First-principles data

Crystal & Case & Functional & Remark & Segregation energy from its most stable site in bulk Ir (negative if bound) (most stable site) [eV] \\
\hline
Cl at the Σ9 (221)[1-10] symmetric tilt grain boundary in fcc Ir & 1.13 solute atoms per nm² & r2SCAN & this method missed its lab check & -1.86 \\